Calculated properties

interstitial nitrogen impurity at the [010]-axis (101) symmetric tilt boundary in θ-CuAl$_{2}$, segregant areal density 4.34 nm^-2 by DFT-r2SCAN (remark: a lower structure of the clean boundary exists) => shortest N-Al distance 1.83 Å, expansion normal to the boundary, relative to the clean one 0.04 Å
cubic W in Im-3m, #229, substitutional S (SW) by DFT-r2SCAN (remark: the same calculation in PBEsol missed its lab check) => relaxation volume -1.0 Å³, slope of the formation energy with tensile biaxial strain in the (110) plane (minimum over orientations) 21 meV/%, slope of the formation energy with tensile biaxial strain in the (110) plane (maximum over orientations) 26 meV/%, slope of the formation energy with tensile strain under uniaxial stress along [100] (minimum over orientations) 7 meV/%, slope of the formation energy with tensile strain under uniaxial stress along [100] (maximum over orientations) 13 meV/%
amorphous Ga-Zn mixed oxide with a molar Ga-to-Zn ratio of 1:5, Zn atom (neighbours O at 1.88, 1.88 and 1.99 Å; nearest metal Zn at 2.76 Å; 2.18 Å from the defect) at an O vacancy (charge +1; the missing O was bonded to 1 Ga and 3 Zn; nearest metals Ga at 1.7 Å, Zn at 1.9 Å, Zn at 2.2 Å, Zn at 2.7 Å and Zn at 3.3 Å) by HSE06 on r²SCAN geometries (remark: a learned potential made the glass; the structure isn't a minimum in HSE06; this form is never the stable one in HSE06) => net s spin on the atom (in its PAW sphere) 0.003 electrons, net p spin on the atom (in its PAW sphere) 0.010 electrons, net d spin on the atom (in its PAW sphere) 0.009 electrons
Si in Fd-3m, #227, periodically ordered alloy containing 1 Be_Si per 16 Si lattice sites, electrically neutral F-43m cell of Si$_{15}$Be, shear loading along [11-2] on (111), fully relaxed apart from the imposed shear by RPBE => true shear stress (at 21% shear strain) 6.29 GPa, true shear stress (at 24.5% shear strain) 6.75 GPa, true shear stress (at 28% shear strain) 6.93 GPa, true shear stress (at 31.5% shear strain) 7.14 GPa, true shear stress (at 33.8% shear strain) 7.21 GPa, true shear stress (at 35% shear strain) 7.21 GPa
Cl loss from adsorbed SiCl$_{2}$N(C(CH$_{3}$)(NCH(CH$_{3}$)$_{2}$))(CH(CH$_{3}$)$_{2}$) to give SiClN(C(CH$_{3}$)(NCH(CH$_{3}$)$_{2}$))(CH(CH$_{3}$)$_{2}$)* and Cl* on the Si termination of NiSi$_{2}$(111) by optB88-vdW//rev-vdW-DF2 (remark: the same calculation in rev-vdW-DF2 missed its lab check) => activation barrier from the adsorbed reactant 0.36 eV
monoclinic (P21/c) Hf0.5Zr0.5O2 with Ga on 12.5% of the cation sites and compensating vacancies on 3.12% of the O sites, clamped to the polar phase's (001) plane at -2% biaxial strain, in its own lowest orientation, one quasi-random Hf14Zr14Ga4O62 cell by r²SCAN+rVV10 => effective coordination number of Ga 5.1, mean bond length of Ga 1.947 Å, effective coordination number of Hf 6.5, mean bond length of Hf 2.105 Å, effective coordination number of Zr 6.3, mean bond length of Zr 2.112 Å
product complex of the gas-phase ligand exchange Ir(acac)(CO)2 + SiCl4 → IrCl(CO)2 + SiCl3OC(CH3)(CHC(CH3)(O)), singlet; acac: acetylacetonate by PW6B95-D3(BJ)//ωB97X-D3(BJ) (remark: not checked against measurements) => enthalpy at 298 K relative to the separated reactants -21.4 kJ/mol
2D heterojunction of monolayer WSe$_{2}$ and polar α-In$_{2}$Se$_{3}$-structured monolayer Ga$_{2}$Se$_{3}$, 30°-twisted 2×2-on-√3×√3 heterostructure, misfit strain in the polar layer, its octahedral side in contact, its dipole directed away from WSe$_{2}$ by optB86b-vdW (remark: not checked against measurements) => interlayer binding energy 19.31 meV/Å², interlayer spacing between the facing atomic planes 3.420 Å
quartz (SiO$_{2}$) in P3$_{2}$21, #154, Cr atom occupying a Si lattice site (CrSi), charge 0, spin 1, about C2 symmetry, nucleus: Si with 4 O at 1.61 to 1.62 Å, 3.13 Å from the atom with the most spin, mean of 2 alike, the higher in isotropic coupling's size of 2 such by PBEsol on HSE06 geometries (remark: the isotropic part lacks core polarization) => isotropic ²⁹Si hyperfine coupling a -7.51 MHz, axial ²⁹Si hyperfine coupling b (A∥ = a + 2b) -0.85 MHz
surface decomposition of Ru(C$_{6}$H$_{6}$)* to Ru* + C$_{6}$H$_{6}$* over Ru(10-11) by harmonic transition-state theory on optB88-vdW//rev-vdW-DF2 (remark: the same calculation in rev-vdW-DF2 missed its lab check on barriers; an earlier saddle may be higher) => log10 of the forward rate constant in s⁻¹ (200 °C) 11.4, log10 of the forward rate constant in s⁻¹ (300 °C) 11.7, log10 of the forward rate constant in s⁻¹ (400 °C) 11.9, log10 of the backward rate constant in s⁻¹ (300 °C, per site at unit coverages) 8.5
wet-etch step in which aqueous HF$_{2}$⁻ breaks the Hf-O bond of the HfO$_{2}$ cluster model Hf(OH)$_{3}$-OHf(OH)$_{3}$, 3 additional explicit water molecules, 1 M etchant, pathway in which the metal first binds the incoming group by ωB97M-V/C-PCM//B3LYP-D4 (remark: this method missed its lab check; includes the metal's uptake of water; the metal may hold too few waters; forms with a further bridge, which can be much lower, were left out) => Gibbs energy of the third intermediate relative to the separated reactants (with the bond whole and a new group other than water on the metal, 25 °C) -224.2 kJ/mol, Gibbs energy of the fourth transition state relative to the separated reactants (Hf-O breaks, 25 °C) -170.2 kJ/mol, Gibbs energy of the product complex relative to the separated reactants (25 °C) -173.0 kJ/mol
the reaction Mo(N(CH3)2)2(NH3)* → Mo(HN(CH3)2)(N(CH3)2)(NH2)* on Mo/N-terminated β-Mo2N(001) by RPBE//rev-vdW-DF2 (remark: close to its periodic image, so may depend on the cell's size; further bonds break past the saddle) => activation barrier from the adsorbed reactant 1.30 eV
the gas-phase abstraction Ru(EtCp)2 + OH → Ru(cyclo[C(CH2CH2)CHCHCHCH])(EtCp) + H2O by ωB97X-D3(BJ) => C-H distance (reacting bond in the first reactant) 1.10 Å, C-H Mayer bond order (reacting bond in the first reactant) 0.97, Hirshfeld charge on the Ru in the first reactant 0.30 e, Hirshfeld charge on the C at the reaction site in the first reactant -0.12 e
CH3 adsorbed on bare Mo(110), coverage 0.89 per nm², intact by rev-vdW-DF2 => shortest bond from adsorbate C to surface Mo 2.29 Å
gas-phase dissociative electron attachment e⁻ + ZnMeBr → ZnMe⁻ + Br by PBE0-D3(BJ)//ωB97X-D3(BJ) (remark: not checked against measurements) => thermochemical threshold energy at 0 K 3.34 eV
wz-CoO(0001) with 5.7 bridging OH nm⁻², as a model of the native oxide on cobalt, reaction O-H* + MoOF4 → O-MoF4(OH)*, 1.40 nm² of surface per supercell by optB88-vdW//r²SCAN+rVV10 (remark: r2SCAN+rVV10 missed its lab check on barriers; a higher saddle may lie on the way; other bonds change too; this method nearly closes the oxide's gap) => transition-state energy (relative to the separated reactants) -1.54 eV
gas-phase dissociative ionization e⁻ + BMe2(OEt) → BMe(OEt)⁺ + CH3 + 2 e⁻ by PBE0-D3(BJ)//ωB97X-D3(BJ) (remark: not checked against measurements) => thermochemical threshold energy at 0 K 9.88 eV
WSi2 in I4/mmm, free-standing 1.14 nm thick (110) film, 5 atomic layers, 300 K, current along [1-10] by PBEsol + non-self-consistent spin-orbit coupling on rescaled r²SCAN geometries (remark: not checked against measurements) => ballistic conductance per width 6.26 G₀/nm, ballistic conductance per cross-sectional area 0.427 ×10¹⁵ S/m², ratio to the bulk's ballistic conductance per area 3.24, ratio to the bulk's conductivity (at the same constant relaxation time) 1.55
amorphous Al2O3 with 7.2 OH per nm², reaction O-H* + SiH4 → O-SiH3* + H2, 1.11 nm² cell, gas at 10 Pa by transition-state theory on optB88-vdW//r²SCAN+rVV10 (remark: r2SCAN+rVV10 missed its lab check on sticking probabilities; a higher saddle may lie on the way; an unconfirmed saddle; an upper limit; from a constrained structure, not a true saddle; includes a surface proton's move; one patch of a glass that a learned potential made; other bonds change too; the slab has a lower form) => Arrhenius activation energy of the reaction from the adsorbed state (250 °C) 0.69 eV, log10 of the rate constant of the reaction from the adsorbed state in s⁻¹ (250 °C) 4.9
wurtzite AlN, Au atom occupying an Al lattice site (AuAl), lowest-energy configuration for each charge state by DD-r²SCAN (remark: not checked against measurements) => relaxation volume (charge -2, Fermi level at the valence band top) 11.7 Å³, relaxation volume (charge -2, Fermi level at the conduction band bottom) -2.3 Å³, slope of the formation energy with tensile biaxial strain in the (001) plane (charge -2, Fermi level at the valence band top) -425 meV/%, slope of the formation energy with tensile strain under uniaxial stress along [100] (charge -2, Fermi level at the valence band top) -151 meV/%
amorphous In-Ga-Zn oxide (In:Ga:Zn = 2:1:2), O atom (bonded to 1 In, 2 Ga and 1 Zn at 1.86 to 2.24 Å), defect-free, quenched sample 2 by HSE06 on r²SCAN geometries (remark: such values missed their lab check; a learned potential made the glass) => quadrupole coupling C_Q of ¹⁷O -3.53 MHz
dissociation step *CCC → *C2 + *C on the Si-terminated (111) facet of CoSi$_{2}$ by RPBE//rev-vdW-DF2 (remark: the surface itself rearranges) => activation barrier from the adsorbed reactant 0.92 eV
4H-SiC in P63mc, Si on C's site, 4H polytype, charge +1, spin 1/2, on the quasi-cubic site of C, about C1 symmetry, nucleus: C with 4 Si at 1.87 to 1.91 Å, 3.11 Å from the atom with the most spin, mean of 2 alike by r²SCAN on HSE06 geometries (remark: in a test radical the isotropic part was over 25% off the all-electron value) => isotropic ¹³C hyperfine coupling a 23.3 MHz, axial ¹³C hyperfine coupling b (A∥ = a + 2b) 11.8 MHz
Si–Xe pair (neutral atoms, isolated), lowest state identified, atoms colliding head-on, vs. initial relative kinetic energy by scalar-relativistic ωB97M-V (remark: not checked against measurements) => distance of closest approach (at 1 eV) 2.320 Å, distance of closest approach (at 3 eV) 2.061 Å, distance of closest approach (at 10 eV) 1.750 Å, distance of closest approach (at 30 eV) 1.454 Å, distance of closest approach (at 100 eV) 1.108 Å, distance of closest approach (at 300 eV) 0.817 Å
SiClCH3* dissociation to CH3* and SiCl* on the Si termination of ZrSi2(021) (c < a < b setting) by RPBE//rev-vdW-DF2 => activation barrier from the adsorbed reactant 1.42 eV
an antiparallel bilayer of PtSe2 on HfSe2 in AbC BaC stacking, sites lettered from the bottom, anions in capitals, strained to a common lattice by HSE06 on r²SCAN+rVV10 geometries (remark: not checked against measurements) => valence band maximum relative to the vacuum above (at Γ) -6.130 eV, share of the valence band maximum on layer 1 from the bottom 57 %, share of the valence band maximum on layer 2 from the bottom 43 %, conduction band minimum relative to the vacuum above (at M) -5.011 eV, share of the conduction band minimum on layer 1 from the bottom 99 %, share of the conduction band minimum on layer 2 from the bottom 1 %
gas-phase reaction Zn(NHtBu)2 → Zn(NH2)(NHtBu) + Me2C=CH2 by ωB97M(2)//PBE0-D3(BJ) (remark: not checked against measurements) => reaction enthalpy at 298 K 66.8 kJ/mol
antipolar orthorhombic (Pbca) ZrO2 with Er on 18.8% of the cation sites and compensating vacancies on 4.69% of the O sites, stress-free, one quasi-random Zr26Er6O61 cell by r²SCAN+rVV10 (remark: the antipolar phase is strongly distorted; a more distorted form of the stress-free antipolar phase is lower) => mean Bader charge of Er 2.21 e, mean Bader charge of Zr 2.68 e, mean Bader charge of O -1.36 e
the reaction Ir(acac)(CO)2* → Ir(CH3C(O)CC(CH3)O)(CO)2* + H* on Ir(211), acac: acetylacetonate by harmonic transition-state theory on optB88-vdW//rev-vdW-DF2 (remark: the same calculation in rev-vdW-DF2 missed its lab check on barriers) => log10 of the forward rate constant in s⁻¹ (200 °C) 3.3, log10 of the forward rate constant in s⁻¹ (300 °C) 5.2, log10 of the forward rate constant in s⁻¹ (400 °C) 6.5, log10 of the backward rate constant in s⁻¹ (300 °C, per site at unit coverages) 0.9, log10 of the reaction probability per collision from the gas (300 °C) 0.0
non-crystalline Si$_{3}$N$_{4}$ with 4.3 surface NH$_{2}$ and 4.3 surface NH per square nanometer, reaction N-H* + RuCpEt(CO)2 → N-RuEt(CO)2* + CpH (RuCpEt(CO)2 = dicarbonyl(cyclopentadienyl)(ethyl)ruthenium) at a full inhibitor layer of acetylacetone (enol) (bound by Hacac + NH2* → C5H7O2* + NH3; 3.4 per nm²), supercell area 1.16 nm², p$_{gas}$ = 10 Pa by transition-state theory on r²SCAN+rVV10 (remark: not checked against measurements; from a constrained structure, not a true saddle; its edge-sharing tetrahedra may be unusually reactive; one patch of a glass that a learned potential made; the slab has a lower form; with estimated vibrations) => log10 of the prefactor of the reaction from the adsorbed state in s⁻¹ (250 °C) 12.3, log10 of the rate constant of the reaction from the adsorbed state in s⁻¹ (250 °C) -40.5
hydroxyl-covered monoclinic ZrO$_{2}$(-111) with a bridging OH density of 4.5 × 10¹⁴ cm⁻², N atom (in C6H17N2OZr; bonded to 2 C and Zr) of the adsorbed product of the step O-Zr(NEtMe)3* + H2O → O-Zr(NEtMe)2(OH)* + HNEtMe (earlier: Zr(NEtMe)4 binds at O-H and loses NEtMe as HNEtMe), coverage 0.75 × 10¹⁴ cm⁻² by r²SCAN ΔSCF on r²SCAN+rVV10 geometries (remark: its lab check passed, but had no case like this; the product may have lower forms) => core-level N 1s binding energy (from the vacuum level of the adsorbate-free surface, calibrated to one measured line) 402.35 eV
second transition state in the aqueous cleavage of the Si-N bond of Si(OH)3-N(SiH3)2 (a cluster model of silicon nitride) by HO2⁻ (keeping its O-O bond), 3 further explicit waters, etchant at 1 mol/L, associative path; at this point: H transfer by B3LYP-D4/C-PCM => Si-N distance (bond to the leaving group) 1.994 Å, magnitude of the imaginary frequency 848 cm-1